DFT results

formula	space group	case	theory	remark	result
Cu2 La1 Se4 Y1	No. 164	-	BLYP	-	theoretical energy gap 1.77 eV
C54 TiGe2	Fddd	-0.5% biaxial strain in the (001) plane	r2SCAN+SOC	-	average DOS within approximately ±0.2 eV of the Fermi level 0.335 states/eV per atom; E_strain 0.577 meV atom⁻¹; average of the two in-plane principal stresses (tension taken as positive) -1.128 GPa
Ba1 Ge1 Ir1 O6	No. 149	-	DFT-HSE06	not the ground state; without LO-TO splitting	highest phonon wavenumber at q = 0 (without LO–TO splitting) 756 cm⁻¹
Hg2Zn3SSe4	R3m	-	Stillinger-Weber (force field)	-	lowest optical-branch frequency at the BZ center (negative for an imaginary mode) 30.62 cm⁻¹
Nb2 V1 W3	No. 123	-	MACE-MPA-0 (machine-learned potential)	-	lowest optical-branch frequency at the BZ center (negative for an imaginary mode) 74.59 cm⁻¹
VMoSi3Ge	Cm	+1.5% biaxial strain in the (100) plane	optB88-vdW	-	average DOS within approximately ±0.2 eV of the Fermi level 0.377 states/eV per atom
Pb4GeSe2Te3	R3m	-	TASK	-	theoretical min. direct gap 1.279 eV
Co4 Pd1	No. 71	-	DFT-r2SCAN	-	average DOS within approximately ±0.2 eV of the Fermi level 0.753 states/eV per atom; spin polarization near the Fermi level -67.77 %; maximum local spin moment 2.066 μB
ordered PbGe0.2Sn0.8	No. 119	under 4 GPa	DFT-r2SCAN	-	average DOS within approximately ±0.2 eV of the Fermi level 0.148 states/eV per atom
Ba2 Cl6 Sr1	No. 189	-	DFT (LDA)	-	electron band mass 0.55 m_e
Fr1 Li3 S2	No. 164	+2% (10-10) biaxial strain, out-of-plane dimension fixed	DD-PBE0	-	theoretical min. direct gap 5.136 eV
Ag2 Ba1 Mg1 Zn1	No. 44	-	optB88-vdW	-	volume per atom 24.7 Å^3/atom
As3 P1 S6	No. 6	-	PET-OMat-S+D3(BJ) (machine-learned potential)	doubtful: it relaxed to a cell whose proportions differ from the given one's by over 8%	lowest optical-branch frequency at the BZ center (negative for an imaginary mode) 55.12 cm⁻¹
YGaO2S	P4mm	-	PET-OMAD-S (machine-learned potential)	-	volume per atom 15.2 Å^3/atom
Mg3Pt2ZnSi2	P3m1	-	PET-OMat-S (machine-learned potential)	-	GH 57.77 GPa; modulus of elasticity (Hill average) 146.2 GPa; elastic stiffness c11 223.0 GPa; elastic stiffness c12 104.8 GPa; elastic stiffness c13 39.14 GPa; elastic stiffness c33 158.8 GPa
Co2N	Pnnm	+3.6% shear strain between [010] and [100]	HISS	doubtful: it relaxed to a cell whose proportions differ from the given one's by over 8%	theoretical energy gap 0.00 eV
Cd3 Pb1 Se4	No. 160	-	TPSS	-	theoretical energy gap 1.15 eV
lautite (CuAsS)	No. 62	-	DFT-PBEsol	-	average DOS within approximately ±0.4 eV of the Fermi level 0.107 states/eV per atom
B1 C1 Co2 In2 Ni4	No. 139	in the Ir2Ni4In2BC lattice	PBEsol+DMFT	-	largest long-lived d-shell local moment in the paramagnetic state 0.593 μB; maximum equal-time d-shell moment 1.516 μB; mass enhancement m*/m 1.780
Ba1 Cd1 Cl6 Sr1	No. 44	-	DFT-PBEsol	-	volume per atom 27.1 Å^3/atom
ZnSnPAs	R3m	-	DFT-PBEsol	-	B0 62 GPa
Ag1 La1 Te1	No. 129	-0.75% uniaxial strain parallel to [100]	DFT-r2SCAN	-	lowest optical-branch frequency at the BZ center (negative for an imaginary mode) 34.85 cm⁻¹
trirutile MgBi2O6	-	(001) in-plane biaxial strain of -1%	r2SCAN+SOC	-	E_strain 1.785 meV atom⁻¹; average of the two in-plane principal stresses (tension taken as positive) -2.270 GPa
Fr1 Te2 Y1	No. 194	-	DFT-r2SCAN	-	electron band mass 0.49 m_e
Bi1 Li2 O6 Ta1	No. 146	-	RPA@r2SCAN	-	ΔHf -2.09 eV atom⁻¹
Ir1 Li1 Ni1 Zr1	No. 216	-	DFT-PBEsol	-	volume per atom 14.4 Å^3/atom
CaCdMgSi2	I-4m2	-	MS-PBEl	-	ΔHf -0.21 eV atom⁻¹
In1 Nb1 Pt1	No. 216	-	DFT-PBEsol	without LO-TO splitting	highest phonon wavenumber at q = 0 (without LO–TO splitting) 189 cm⁻¹
Cd1 Cl6 Rb1 Sb1	No. 149	-	DFT-PBEsol	-	B0 14 GPa
Ge2 Se5 Sn4 Te1	No. 156	-	WC	-	theoretical min. direct gap 0.383 eV
Ga2 Zn1	No. 225	-	r2SCAN+rVV10	doubtful	average DOS within approximately ±0.2 eV of the Fermi level 0.318 states/eV per atom; average band velocity magnitude at EF 13.37 10⁵ m/s
Sc6YBiO12	R-3	-	DFT-PBEsol	-	lowest optical-branch frequency at the BZ center (negative for an imaginary mode) 41.08 cm⁻¹; ⟨ε∞⟩ 4.984; n∞ (orientational average) 2.232; optical birefringence (extraordinary minus ordinary) 0.051